First-principles data

interstitial H in non-crystalline Ga-Zn oxide of metal ratio Ga:Zn = 2:1, realization no. 1 of the 168-atom cell by r2SCAN (remark: a learned potential made the glass; the activation energy is too high, to judge by measurements) -> effective long-range hopping barrier with the deepest site as energy zero, charge +1 1.27 eV
gaseous CCl3O⁺, singlet, in loosely held pieces, cation of: trichloromethoxy radical by ωB97X-D3(BJ) -> minimum interatomic separation between C and Cl 1.566 Å, distance between the carbon and oxygen atoms 1.118 Å
hydroxylated β-Ga2O3(010), with 5.8 terminal OH and 5.8 bridging OH per nm², after replacing 2.9 OH per nm² by Cl, 1.37 nm² cell by HSE06//r2SCAN+rVV10 -> highest occupied state of the slab's upper half relative to the vacuum level -8.66 eV, vacuum-referenced CBM projected on the upper half of the slab -3.98 eV
amorphous oxide of Ga and Zn in the atomic ratio 1:2, O atom (bonded to 1 Ga and 3 Zn; 3.25 Å from the defect) at interstitial H (charge -1; as a hydroxyl; nearest metals Ga at 2.4 Å, Zn at 2.5 Å, Zn at 2.5 Å, Zn at 2.6 Å and Zn at 3.0 Å) by LAK on r2SCAN geometries (remark: such values missed their lab check; a learned potential made the glass; it may ionize in a larger cell; metals trap two of the electrons, and in HSE06 such forms are almost never as stable as charge +1) -> C_Q(¹⁷O) 1.76 MHz
Si(001)-(2×1):H with rebonded SB steps, reaction GeH2(g) + H* → GeH3* (insertion in a surface bond) at a surface Si atom that is rebonded to a step, surface supercell of 4.73 nm² by HSE06-D3(BJ)//r2SCAN+rVV10 (remark: not checked against measurements) -> ΔE_ads before reaction (negative if bound) -1.11 eV, product energy referenced to the separated reactants -2.31 eV
gaseous RuCpH(CO)2, name: dicarbonyl(cyclopentadienyl)hydridoruthenium by ωB97M-V//ωB97X-D3(BJ) (remark: the ion is at best metastable) -> C 2p character of the added electron's orbital in the geometry-optimised anion 39 %, Ru 4d character of the added electron's orbital in the geometry-optimised anion 31 %, C 2s character of the added electron's orbital in the geometry-optimised anion 12 %, O 2p character of the added electron's orbital in the geometry-optimised anion 11 %, added-electron orbital character not attributable to occupied free-atom shells (geometry-optimized anion) 8 %, RMS radius of the excess-electron orbital in the relaxed anion 2.2 Å
glassy InGaZnO4, O atom (bonded to 3 In and 1 Ga; 2.70 Å from the defect) at interstitial H (charge -1; as a hydroxyl; nearest metals Ga at 2.3 Å, Ga at 2.4 Å, Ga at 2.7 Å, Zn at 2.7 Å and Zn at 2.7 Å) by r2SCAN (remark: such values missed their lab check; a learned potential made the glass; the structure isn't a minimum in HSE06; it may ionize in a larger cell; metals trap two of the electrons, and in HSE06 such forms are almost never as stable as charge +1; includes a lasting rearrangement of the glass) -> C_Q(¹⁷O) -2.10 MHz, quadrupole asymmetry parameter η 0.49
bare TiN(100), reaction MoO2Cl2 → MoO2Cl* + Cl* at a full inhibitor layer of 1-hexyne (bound by BuCCH → C6H9* + ½ H2; 5.6 per nm²), 1.78 nm² cell by r2SCAN+rVV10 (remark: not checked against measurements; from a constrained structure, not a true saddle; the top may be a constrained point on the way into the layer) -> TS energy relative to separated reactants -0.05 eV, TS energy on the inhibited surface relative to that on the uninhibited surface, each at its best site 3.91 eV
isolated Mo adatom on strained Cu(100) (in-plane ε_xx = ε_yy = −3%) by transition-state theory on RPBE with r2SCAN+rVV10's prefactor (remark: not checked against measurements) -> Γ_hop per path in the easiest direction at 25 °C 570000 s⁻¹, Γ_hop per path in the easiest direction at 100 °C 1.2e+07 s⁻¹, Γ_hop per path in the easiest direction at 250 °C 4.1e+08 s⁻¹, Γ_hop per path in the easiest direction at 400 °C 2.8e+09 s⁻¹
substitutional nitrogen impurity (N_O) in amorphous In-Ga-Zn-O of composition In:Ga:Zn = 3:2:1, parent site O, CN = 3: Ga (1.82 Å), Zn (1.88 Å), In (2.14 Å) by HISS (remark: a learned potential made the glass; not checked against measurements, and a related check on crystals missed; one site in one model) -> ΔE for filling V_O with ½N2 (q = 0 → -1, E_F = E_CBM, negative if favorable) 0.37 eV, ΔE for filling V_O with ½N2 (q = +2 → -1, E_F = E_CBM, negative if favorable) -0.28 eV
F on O's site in amorphous In-Ga-Zn oxide (In:Ga:Zn = 10:1:1), at an O site originally bonded to In at 2.09 Å, In at 2.15 Å, In at 2.26 Å, In at 2.42 Å by HSE06 (remark: a learned potential made the glass; not checked against measurements; one site in one model; in a larger cell the conduction band may take its electrons) -> E_c − ε(+1/−1) -1.30 eV
Ti on In's site with added H near the interface of amorphous HfO2 on amorphous In2O3, 3.0 Å into the amorphous In2O3 from interface 1 by HISS (remark: one site in one model; not checked against measurements) -> passivation reaction energy referenced to H2 molecules, with the Fermi level at mid-gap of amorphous In2O3 (negative = exothermic) -2.20 eV
CH3C(O)CHC(CH2)O adsorbed on Si-terminated PtSi(011) (axes b < a < c) by optB88-vdW//rev-vdW-DF2 (remark: the same calculation in rev-vdW-DF2 missed its lab check) -> E_form (ref. CH4(g), H2O(g), H2(g)) 3.23 eV
S segregant at the coincidence interface between Mo(110) and β-Si3N4(0001), lowest-energy interstitial site, 1 solute per 1.05 nm², 15:2 surface-cell coincidence, twist 19.5°, Si3N4 strain 3.6% and 1.5% by r2SCAN (remark: not checked against measurements; an idealized interface, with no sites tried inside the Si3N4) -> E_seg relative to a substitutional site in bulk Mo (negative if bound) -2.01 eV
initially unpassivated RuAl(110) with iodine adsorbed to an areal density of 12.0 atoms/nm², reaction HI(g) → I(surface) + 1/2 H2(g), cell area 1.00 nm² by r2SCAN+rVV10 (remark: this method missed its lab check; a rebuilt layer, which a real surface needn't reach; r2SCAN+rVV10's magnetism here may be an artefact) -> mean ΔE_rxn from zero up to this coverage -1.30 eV
surface reaction MoNI(ads) → MoI(ads) + N(ads) on the Mo/N termination of β-Mo2N(001) by r2SCAN+rVV10//rev-vdW-DF2 (remark: the same calculation in rev-vdW-DF2 missed its lab check; the barrier may be far too high, as the path may not begin at the reactant's lowest pose) -> E_a from the adsorbed reactant 1.33 eV
SiO2(101) (α-cristobalite, 4.9 single silanols/nm²), band of the twist of CH2 bonded to two C (one mode per cell) at the reacting site after the step O-H* + Si(nPr)Cl3 → O-Si(nPr)Cl2* + HCl, simulation cell of 1.6 nm² by PBEsol (remark: such values missed their lab check in r2SCAN+rVV10; the product may have lower forms) -> vibrational frequency in the harmonic approximation 1278 cm⁻¹
the gas-phase dissociative ionization e⁻ + V(O)H2 → VH2⁺ (rearranged) + O + 2 e⁻ by CCSD(T)//ωB97X-D3(BJ) (remark: not checked against measurements; a large triples correction) -> 0 K thermochemical limit for the reaction 13.54 eV
amorphous oxide of Ga and Zn in the atomic ratio 1:5, O atom (bonded to 4 Zn; 3.70 Å from the defect) (the lower in coupling of 2 such) at interstitial H (charge -1; as a hydroxyl; nearest metals Zn at 2.3 Å, Zn at 2.4 Å, Ga at 2.5 Å, Zn at 2.5 Å and Zn at 2.6 Å) by LAK on r2SCAN geometries (remark: such values missed their lab check; a learned potential made the glass; it may ionize in a larger cell; metals trap two of the electrons, and in HSE06 such forms are almost never as stable as charge +1; includes a lasting rearrangement of the glass) -> C_Q(¹⁷O) -2.19 MHz
Ru (P6_3/mmc, hexagonal), freestanding 0.49-nm-diameter nanowire oriented along the [0001] direction, 6 atoms/cell, 300 K, I ∥ wire axis by PBEsol on rescaled r2SCAN geometries (remark: not checked against measurements) -> ballistic conductance 3.92 G₀, ballistic conductance normalised to cross-sectional area 1.61 ×10¹⁵ S/m², (G_bal/A)/(G_bal/A)_bulk 0.952, ratio of electrical conductivity to that of the bulk for a common constant relaxation time 0.595, percentage of ballistic conductance carried by majority-spin electrons 39 %
In0.5Ga0.5P grown pseudomorphically on GaAs(001), mean line of the regular As atoms inside the GaAs in a stack by r2SCAN ΔSCF on HSE06 geometries (remark: one small model of the interface; the alloy is an ordered stand-in) -> As 3d ΔBE, solid (vs. GaAs VBM) minus AsH3 gas (vs. vacuum level) -8.27 eV
non-crystalline In–Ga–Zn oxide with [In]:[Ga]:[Zn] = 2:2:1, In atom (bonded to 5 O; 3.40 Å from the defect) at interstitial H (charge -1; as H on metal; nearest metals In at 1.8 Å, Ga at 1.9 Å, Zn at 3.3 Å, In at 3.4 Å and In at 3.4 Å) by r2SCAN (remark: not checked against measurements; a learned potential made the glass; usually not the lowest form at this charge; includes a lasting rearrangement of the glass; without the cell's charged background, about 0.2 eV higher per unit of positive charge; with the core hole its sign may differ) -> In 1s binding energy shift in the initial-state approximation, relative to the In mean in the pristine film 0.13 eV, change in the atom's initial-state In 1s binding energy on introducing the defect -0.01 eV
overall reaction Ni(CH2CHCH2)2(g) + 6 SiH2Cl2(g) = NiSi2(s) + 4 SiHCl3(g) + 2 CH3CHCH2(g) + 3 H2(g) by rev-vdW-DF2 (remark: this method missed its lab check, putting depositions too far uphill) -> reaction energy (electronic) -3.22 eV, reaction free energy at 200 °C with each gas at 1 bar -4.11 eV, reaction free energy at 300 °C with each gas at 1 bar -4.31 eV, reaction free energy at 400 °C with each gas at 1 bar -4.50 eV
an isolated pair of neutral F and Te atoms, lowest electronic state found, relative to the separate atoms by scalar-relativistic Hartree-Fock (remark: not checked against measurements) -> pair potential V(r) at r = 0.5 Å 931.0 eV, pair potential V(r) at r = 0.6 Å 527.2 eV, pair potential V(r) at r = 0.7 Å 318.5 eV, pair potential V(r) at r = 0.8 Å 201.9 eV, pair potential V(r) at r = 0.9 Å 128.5 eV, pair potential V(r) at r = 1 Å 77.84 eV
gas-phase reaction SiMe3(OMe) → SiHMe3 + HCHO by ωB97M-V//PBE0-D3(BJ) (remark: not checked against measurements) -> ΔH_298K for the reaction 191.9 kJ mol⁻¹, Gibbs free energy of reaction at 298 K and 1 bar 149 kJ mol⁻¹, Gibbs free energy of reaction at 500 K and 1 bar 118 kJ mol⁻¹, Gibbs free energy of reaction at 700 K and 1 bar 87 kJ mol⁻¹
Al (1 0 0) (Fm-3m, cubic), non-reconstructed by RPBE on rescaled PBEsol geometries (remark: not checked against measurements) -> specific surface energy 0.87 J/m^2; vs experiment: Al (Fm-3m): mean surface energy = 0.98 J/m² (crystal-vapor)
AlAs (F-43m, cubic), antiphase boundary with (110) as its boundary plane, 30 Å between successive planar defects, 2% biaxial in-plane compression, following lateral sliding out of the ideal configuration by TASK on r2SCAN geometries (remark: not checked against measurements) -> calculated bandgap narrowing 0.526 eV, valence band edge shift with respect to the perfect crystal 0.432 eV, CBM shift relative to the perfect crystal -0.095 eV
Si4O5N2 with an amorphous structure, one NO molecule, site of lowest insertion energy in one supercell, nearest atom of the unperturbed glass 2.69 Å from its center, tightest contact N–O 2.72 Å by r2SCAN on r2SCAN+rVV10 geometries (remark: not checked against measurements; a learned potential made the glass; the search can miss sites where the gas takes an electron or reacts) -> E_sol (vs. free gas, < 0 if bound) -0.01 eV
the Al vacancy on Al/Y-terminated C15 Al2Y(110), ideal cut, lowest-energy termination by RPBE (remark: the same calculation in r2SCAN missed its lab check on pure metals' adatoms; its lowest form is Y vacancy plus Y on Al's site; a lower path may exist; uses lower magnetic states in which it wasn't relaxed; this ideal face wouldn't be stable in equilibrium) -> migration energy perpendicular to [-110] 3.51 eV, diffusion activation energy Q = E_f + E_m across [-110], stoichiometric crystal at 300 °C 3.99 eV, saddle-point energy for migration across [-110] relative to the path's lowest metastable state 3.23 eV
MoF2(ads) → MoF(ads) + F(ads) on Mo(110) at a F precoverage of 3.6 nm⁻², A = 1.12 nm² by rev-vdW-DF2 -> length of the breaking Mo-F bond in the transition state 2.95 Å, ν_imag of the transition state (magnitude, slab frozen) 100 cm⁻¹, net atomic Bader charges summed over the adsorbate in the transition state -0.99 e, ΔZPE‡ (forward) -0.03 eV
NiCl2(10-14) with one added NiCl2 unit, reaction Ni* + 2 Cl* + Hhfac(g) → NiCl(hfac)(g) + HCl(g) at the added Ni atom (originally bonded to 4 Cl), 1.44 nm² cell by RPBE//r2SCAN+rVV10 (remark: r2SCAN+rVV10 missed its lab check on which materials etch; its electronic state is in doubt) -> total reaction energy per atom removed 0.25 eV
gas-phase reaction NH3 + Si(O)(OSiH3)2 → Si(OH)(NH2)(OSiH3)2, second reactant: a molecular model of a silanone, which is an Si=O; surface modeled: silica by ωB97X-D3(BJ) -> Δ_rS(298 K, 1 bar) -140.5 J/(mol K), ΔZPE_rxn 7.9 kJ mol⁻¹